Calculated properties

Ni-doped polar orthorhombic HfO2 (Pca2₁) with Ni on 9.38% of cation sites and charge-compensating vacancies on 4.69% of O sites, zero stress, single Hf29Ni3O61 SQS, homogeneous polarization switching via the tetragonal phase by r2SCAN+rVV10 (remark: not checked against measurements; probably an upper bound; an electronic state is unsure) -> polarisation switching barrier 43.6 meV per formula unit
gas-phase dissociation TeH(SiMe3) → Te(SiMe3) + H by PBE0-D3(BJ)//ωB97X-D3(BJ) (remark: not checked against measurements) -> bond dissociation energy D_0 2.68 eV
Al(N(CH3)2)2(acac)* → Al(N(CH3)2)2* + acac* on the Al/Ni-terminated NiAl(110) surface, acac: acetylacetonate by rev-vdW-DF2 (remark: this method missed its lab check; the saddle has no imaginary mode on a rigid slab; the barrier may be too low, as DFT didn't follow the whole path; the saddle is mainly another motion than the bond's breaking) -> intrinsic activation energy of the surface step, from the adsorbed reactant 1.20 eV, energy of the activated complex relative to the reactant in the gas phase -0.87 eV
Ga2O3 (amorphous), O atom (bonded to 3 Ga; 3.71 Å from the defect) at an O vacancy holding two H (charge +2; as one H on metal and a hydroxyl; the missing O was bonded to 4 Ga; nearest metals Ga at 1.8 Å, Ga at 2.1 Å, Ga at 2.2 Å, Ga at 2.4 Å and Ga at 3.3 Å) by r2SCAN (remark: such values missed their lab check; a learned potential made the glass) -> ¹⁷O C_Q 6.09 MHz, η (EFG) 0.35
Si–C bond cleavage in the SiC or SiCO cluster model Si(CH2SiH3)F2-CH2SiH3 by HF2⁻ in aqueous solution, 3 additional explicit water molecules, 1 M etchant, associative mechanism by PBE0-D3(BJ)/SMD//B3LYP-D4 (remark: this method missed its lab check) -> Gibbs energy of activation at 25 °C taken as the largest increase from the reactants or any preceding minimum 145.2 kJ/mol, log10 of the Eyring rate constant per bond (s⁻¹) at 25 °C and 1 M etchant -12.6
gas-phase dissociative electron attachment e⁻ + SiMeF → SiF⁻ + CH3 by B2GP-PLYP-D3(BJ)//ωB97X-D3(BJ) (remark: not checked against measurements) -> E_th (thermochemical, 0 K) 2.35 eV
reaction HfCl4(NH3)(g) + e⁻ → HfCl3(NH3)⁻(g) + Cl(g) by CCSD(T)//ωB97X-D3(BJ) (remark: not checked against measurements) -> E_th (thermochemical, 0 K) 4.07 eV
reaction Ti(N(CH3)2)2(NH)Cl* → Ti(N(CH3)2)2Cl* + NH* on N/Ti-terminated TiN(100) by rev-vdW-DF2 -> d_TS(Ti-N), breaking bond 3.49 angstrom, magnitude of the TS imaginary frequency with the slab atoms held fixed 178 cm-1, Q_ads^TS (Bader, net) -1.06 e, ΔE_ZPE‡ for the forward reaction -0.06 eV
Ru(0001) (clean), band of the antisymmetric N-C stretch of CH3 bonded to N (mixed with the rock of CH3 bonded to N; skeletal bend at Ru bonded to N and 9 Ru; one mode per cell) at the reacting site before the step NMe2* + H* → HNMe2 (earlier: HNMe2 dissociates at a bond to H), cell area 1.0 nm² by PBEsol (remark: such values missed their lab check in r2SCAN+rVV10) -> harmonic vibrational frequency 1130 cm-1
Si(100)-2×1 with the dangling bond of every dimer atom saturated by one F, etch step (*Si)2(*SiF)SiF + CF2(g) → (*Si)2SiF-CF2-*SiF (CF2 inserting into the Si-Si dimer bond), 1.18 nm² surface cell by transition-state theory on r2SCAN+rVV10 (remark: this method missed its lab check on barriers; a barrierless path may exist) -> log10 of the forward rate per vacant site (s⁻¹) from the gas at a reactant partial pressure of 1 Torr and 25 °C 3.2, log10 of the forward rate per vacant site (s⁻¹) from the gas at a reactant partial pressure of 1 Torr and 250 °C 2.6, log10 of the forward rate per vacant site (s⁻¹) from the gas at a reactant partial pressure of 1 Torr and 600 °C 2.4, log10(k/s⁻¹) for barrier crossing from the adsorbed state at 25 °C 8.7, log10(k/s⁻¹) for barrier crossing from the adsorbed state at 250 °C 10.3, log10(k/s⁻¹) for barrier crossing from the adsorbed state at 600 °C 11.1
adlayer of EtCp on Si-terminated CoSi2(111), surface cell area 1.12 nm² by rev-vdW-DF2 -> eΦ at an adsorbate coverage of 0.9 per nm² 4.34 eV, average QTAIM (Bader) charge per adsorbate at 0.9 nm⁻² -0.69 e, eΦ at an adsorbate coverage of 1.8 per nm² 3.91 eV, average QTAIM (Bader) charge per adsorbate at 1.8 nm⁻² -0.73 e, eΦ at an adsorbate coverage of 2.7 per nm² 3.58 eV, average QTAIM (Bader) charge per adsorbate at 2.7 nm⁻² -0.80 e
a-In–Ga–Zn–O with cation ratio In:Ga:Zn = 1:1:2, H atom (neighbours Zn at 1.70 Å (which has 3 O), Zn at 1.86 Å (4 O); nearest O at 2.51 and 2.54 Å; H at 2.27 Å) with the most spin in its sphere at an O vacancy holding two H (charge +1; as two H on metals; the missing O was bonded to 1 Ga and 2 Zn; nearest metals Ga at 1.9 Å, Zn at 2.0 Å, Zn at 2.2 Å, Zn at 3.2 Å and Ga at 3.3 Å) by HSE06 on r2SCAN geometries (remark: a learned potential made the glass; the structure isn't a minimum in HSE06; this form is never the stable one in HSE06) -> Fermi contact term of the ¹H hyperfine interaction 842 MHz, ¹H hyperfine coupling tensor principal component (smallest in magnitude) 839 MHz, ¹H A-tensor principal value (middle by absolute value) 840 MHz, ¹H hyperfine interaction along the principal axis of strongest coupling 846 MHz
the gas-phase reaction Lu(OiPr)3 → LuH(OiPr)2 + Me2CO by transition-state theory on ωB97M(2)//PBE0-D3(BJ) (remark: not checked against measurements; the saddle lies below the separated products) -> common logarithm of the unimolecular rate coefficient in the high-pressure limit (s⁻¹), 200 °C -4.9, common logarithm of the unimolecular rate coefficient in the high-pressure limit (s⁻¹), 300 °C -0.7, common logarithm of the unimolecular rate coefficient in the high-pressure limit (s⁻¹), 400 °C 2.3
zinc-blende Si0.5Ge0.5, substitutional Pd impurity at the Si site (PdSi), atomically ordered alloy, net magnetization 0 μB/cell (q = 0), 1 μB/cell (q = -1) by HSE06 (remark: the same atoms are lower as another defect; the spin is unsure) -> (0/1−) charge transition level above the VBM 0.72 eV, (0/1−) charge transition level below the CBM 0.37 eV
a-HfO2 (6.7 OH/nm²), reaction O-H* + HfCp(NMe2)3 → O-Hf(C5H5)(NMe2)2* + HNMe2 (HfCp(NMe2)3 = (cyclopentadienyl)tris(dimethylamido)hafnium) at a full inhibitor layer of butylphosphonic acid (bound by BuPO3H2 + OH* → PC4H10O3* + H2O; 3.3 per nm²), 1.19 nm² supercell by r2SCAN+rVV10 (remark: not checked against measurements; from a constrained structure, not a true saddle; one patch of a glass that a learned potential made) -> transition-state energy relative to the separated reactants 3.94 eV, ΔE‡ (from the adsorbed state) 4.80 eV, ΔE_TS = E_TS(with inhibitor) − E_TS(without inhibitor), best site on each surface 5.67 eV
product-side complex in the gas-phase protolytic ligand exchange MoF6 + N2H4 → Mo(NH2NH)F5 + HF, calculated as a singlet by PW6B95-D3(BJ)//ωB97X-D3(BJ) (remark: not checked against measurements) -> enthalpy minus the summed enthalpies of the isolated reactants, all at 298 K -81.9 kJ/mol
the reaction SiF3I* → SiF3* + I* on Co/Si-terminated CoSi(100) by harmonic transition-state theory on rev-vdW-DF2 (remark: this method missed its lab check on barriers) -> log₁₀ of the forward rate constant k_f (s⁻¹) at 200 °C 10.1, log₁₀ of the forward rate constant k_f (s⁻¹) at 300 °C 10.5, log₁₀ of the forward rate constant k_f (s⁻¹) at 400 °C 10.8, log₁₀(k_−1/s⁻¹), reverse step, per site with θ = 1 for each reacting adsorbate, T = 300 °C -1.0, log10 of the probability of reaction per surface impingement from the gas at 300 °C -0.2
ordered Hf0.5Zr0.5O2 [P-1, no. 2], interstitial Na atom (Na(i)), ordered alloy, elemental reference states for all atomic chemical potentials by rev-vdW-DF2 with HSE06 band edges (remark: a lower state may be missing; not checked against measurements) -> ΔH_f (E_F = E_VBM + E_g/2) 1.05 eV, energetically most favorable charge state, Fermi level halfway between VBM and CBM 1 e
unmodified gold (111), ordered monolayer of the thiol C18H38S (R-SH → RS* + ½ H2, R = octadecyl), Γ = 3.92 molecules nm⁻², 2/cell by rev-vdW-DF2 (remark: not checked against measurements; without the metal adatoms that real thiolates bind; without the herringbone reconstruction) -> ΔE_rxn per molecule (vs uncoated surface + gas, negative if favourable) -2.04 eV, energy change per unit area on reaction of the gas with the uncoated surface (negative if energy is released) -8.0 eV/nm²
amorphous WO3 with 4.1 OH per nm² (a model of tungsten's native oxide), MoCl5 adsorbed on a full inhibitor layer of butylphosphonic acid (bound by BuPO3H2 + OH* → PC4H10O3* + H2O; 1.4 per nm²), 1.46 nm² cell by transition-state theory on HSE06-D3(BJ)//r2SCAN+rVV10 (remark: not checked against measurements; one patch of a glass that a learned potential made; with estimated vibrations) -> activation energy for molecular desorption from the Arrhenius equation at 400 °C 1.14 eV, log10 of the first-order rate constant for molecular desorption in s⁻¹ at 250 °C 6.2, log10 of the first-order rate constant for molecular desorption in s⁻¹ at 400 °C 8.7, log10 of the first-order rate constant for molecular desorption in s⁻¹ at 550 °C 10.3
bixbyite In2O3 [Ia-3, no. 206], interstitial Ag atom (Ag(i)), dopant-favourable growth limit, μ_Ag − μ_Ag(elemental) = 0 eV by r2SCAN with HSE06 band edges (remark: a lower state may be missing; an unsure finite-size correction; not checked against measurements) -> E_f(q = +3, E_F = E_VBM) -0.47 eV
[FeI(H2O)5]²⁺(aq), octahedrally coordinated, sextet spin state by ωB97M-V/SMD//B3LYP-D4 with no outer waters -> bond order between iron and iodine from Wiberg analysis 0.74, lowest Fe–OH2 Wiberg bond index 0.16, max Wiberg BO for Fe–aqua bonds 0.24
ordered Mg0.125Zn0.875Se [F-43m, no. 216], substitutional Ti impurity at the Mg site (TiMg), chemically ordered alloy by HSE06 (remark: this method missed its lab check on levels) -> 0–0 transition energy for hole capture starting from charge state 0 1.52 eV, Franck–Condon shift for hole capture at charge 0 0.27 eV, ⟨ħω⟩ (h⁺ capture, initial q = 0) 25 meV, lower bound on the Huang–Rhys factor S for hole capture in charge state 0 10.7, crossing-point barrier for nonradiative multiphonon hole capture by the center in charge state 0 1.44 eV, peak emission energy E_em for hole capture at charge 0 (if radiative) 1.25 eV
reaction TiF2(OH)(g) + e⁻ → TiF2(g) + OH⁻(g) by r2SCAN-D4//ωB97X-D3(BJ) (remark: not checked against measurements) -> E_th (thermochemical, 0 K) 3.58 eV